r²SCAN with the coupling to phonons run on KW2O6 in Fm-3m finished: electronic specific heat coefficient γ calculated with r2SCAN = 3.99 mJ/(mol K²)
r²SCAN with the coupling to phonons run on BaLa7Bi8 in Fm-3m finished: electronic specific heat coefficient γ calculated with r2SCAN = 13.33 mJ/(mol K²)
r²SCAN with the coupling to phonons run on rock-salt ZrP finished: electronic specific heat coefficient γ calculated with r2SCAN = 3.77 mJ/(mol K²)
r²SCAN with the coupling to phonons run on Sr2Rh5B4 in Fmmm finished: electronic specific heat coefficient γ calculated with r2SCAN = 18.65 mJ/(mol K²)
r²SCAN with the coupling to phonons run on Nb3B4 in Immm finished: electronic specific heat coefficient γ calculated with r2SCAN = 6.09 mJ/(mol K²)
r²SCAN with the coupling to phonons run on ZrTiTc2 in Fm-3m finished: electronic specific heat coefficient γ calculated with r2SCAN = 10.69 mJ/(mol K²)
r²SCAN with the coupling to phonons run on ThOs2Ge2 in I4/mmm finished: electronic specific heat coefficient γ calculated with r2SCAN = 8.24 mJ/(mol K²)
r²SCAN with the coupling to phonons run on Y2Zr2TcH6 in I4/mmm finished: electronic specific heat coefficient γ calculated with r2SCAN = 6.42 mJ/(mol K²)
r²SCAN with the coupling to phonons run on Sr2GaSn in Amm2 finished: electronic specific heat coefficient γ calculated with r2SCAN = 3.63 mJ/(mol K²)
r²SCAN with the coupling to phonons run on TbSc4S5 in C2/m finished: electronic specific heat coefficient γ calculated with r2SCAN = 21.15 mJ/(mol K²)
r²SCAN with the coupling to phonons run on Li6TlGe in P4/mmm finished: electronic specific heat coefficient γ calculated with r2SCAN = 10.33 mJ/(mol K²)
r²SCAN with the coupling to phonons run on RaAgO2 in P4/mmm finished: electronic specific heat coefficient γ calculated with r2SCAN = 1.95 mJ/(mol K²)
r²SCAN with the coupling to phonons run on CaIrSb in F-43m finished: electronic specific heat coefficient γ calculated with r2SCAN = 13.21 mJ/(mol K²)
r²SCAN with the coupling to phonons run on Nb6RhIn in Pm-3 finished: electronic specific heat coefficient γ calculated with r2SCAN = 48.18 mJ/(mol K²)
r²SCAN with the coupling to phonons run on RuBe3 in P63/mmc finished: electronic specific heat coefficient γ calculated with r2SCAN = 4.38 mJ/(mol K²)
r²SCAN with the coupling to phonons run on KNb2B2O2 in R-3m finished: electronic specific heat coefficient γ calculated with r2SCAN = 3.09 mJ/(mol K²)
r²SCAN with the coupling to phonons run on Nb12AlSiSb2 in Fm-3 finished: electronic specific heat coefficient γ calculated with r2SCAN = 98.56 mJ/(mol K²)